DFT results

Formula, Space group, Case, Functional, Remark, Result
intermetallic Fe2Co(11-20) slab, P-6m2, t_film = 6.1 Å, DFT-PBEsol, doubtful, density of states within about 0.2 eV of the Fermi level 1.169 states/eV per atom; spin polarisation near the Fermi level -5.45 %; largest spin moment on one atom 2.894 μB
intermetallic CaPd4In2(101) slab, I4/mcm, t_film = 11.6 Å, DFT-HSE06, -, density of states within about 0.2 eV of the Fermi level 0.354 states/eV per atom
VMnCoSi, F-43m, "(110) surface, 7.9 Å film", DFT-PBEsol, -, density of states within about 0.2 eV of the Fermi level 0.763 states/eV per atom; spin polarisation near the Fermi level -0.82 %; largest spin moment on one atom 0.231 μB
barium nickel silicide BaNiSi, Cmce, "(001) face, t_film = 11.3 Å", DFT-r2SCAN, -, density of states within about 0.2 eV of the Fermi level 0.790 states/eV per atom
intermetallic Ca3Pd2Sn3(010) slab, C2/m, t_film = 4.6 Å, DFT-PBEsol, doubtful, density of states within about 0.2 eV of the Fermi level 0.448 states/eV per atom
Sc3Te2S2, C2/m, "(110) surface, 10.7 Å film", MS-PBEl, -, density of states within about 0.2 eV of the Fermi level 0.259 states/eV per atom
PtAg3Zn4, -, "(110) film, about 8 Å thick, with In for the outermost Ag", DFT-r2SCAN, -, density of states within about 0.2 eV of the Fermi level 0.330 states/eV per atom
intermetallic CaNi4Sn6(001) slab, I-42m, t_film = 4.7 Å, r²SCAN+rVV10, -, density of states within about 0.2 eV of the Fermi level 0.655 states/eV per atom